{"compound": "RbSnIBr2", "space_group": "P4/mbm, tetragonal", "method": "G0W0@r2SCAN (with r2SCAN's spin-orbit coupling added)", "calculated least direct gap by G0W0 with spin-orbit coupling [eV]": 1.31, "calculated excess of the least direct gap over the band gap by G0W0 with spin-orbit coupling [eV]": 0.00}
{"compound": "NaLi2P2", "space_group": "I4/mmm, tetragonal", "method": "anisotropic Eliashberg theory in PBEsol", "superconducting temperature by anisotropic Eliashberg theory [K]": 0.0}
{"compound": "Pb2(CO3)(SeO3)", "space_group": "R3", "method": "r2SCAN+rVV10", "density [g/cm³]": 6.89, "cohesive energy [eV/atom]": 4.66}
{"compound": "Be(CN)2", "space_group": "P-43m", "method": "HSE06", "calculated least direct gap [eV]": 8.04}
{"compound": "Be2BrF3", "space_group": "C2, monoclinic", "method": "r2SCAN, with polar phonons by Feynman's polaron", "mass of the electrons' large polaron [mₑ]": 0.751}
{"compound": "YRuPO", "space_group": "P4/nmm, tetragonal", "system": "wavelength: 633, thickness: 10", "method": "r2SCAN, from the optical spectrum", "plasma energy of the free electrons [eV]": 2.93}
{"compound": "AgBr5Cl4", "space_group": "I4/m", "method": "r2SCAN+rVV10", "density [g/cm³]": 3.66, "energy above competing phases [meV/atom]": 87, "cohesive energy [eV/atom]": 1.72}
{"compound": "ordered Mg0.625Hg0.375", "space_group": "P63/mcm, hexagonal", "method": "r2SCAN+rVV10", "energy of formation [eV/atom]": -0.2, "experiment": "formation enthalpy = -217 kJ/mol for Mg5Hg3 (298 K, Knudsen effusion mass spectrometry)"}